P on N's site next to P on N's site in wurtzite GaN (P63mc) (charge +1, spin 1/2, about Cs symmetry, nucleus: Ga with 4 N at 1.94 to 1.96 Å, 3.3 Å from the atom with the most spin, mean of 2 alike) was studied in PBEsol on HSE06 geometries (remark: this charge is never the stable one), where its CQ(⁶⁹Ga) equals 4.97 MHz and its site spin magnetisation (Voronoi-cell integration) equals 0.001 electrons. Within DD-PBE0 on HSE06 geometries, a pair made of Zn substituting for Ga and Zn substituting for Ga (ZnGa–ZnGa) in β-gallium(III) oxide (charge -1, spin 1/2, on the Ga site with 4 O at a mean 1.84 Å and the Ga site with 4 O at a mean 1.84 Å, about Cs symmetry, nucleus: Ga with 6 O at 1.93 to 2.08 Å, 1.97 Å from the atom with the most spin) is found to have a CQ(⁶⁹Ga) of 11.3 MHz and a site spin magnetisation (Voronoi-cell integration) of -0.006 electrons.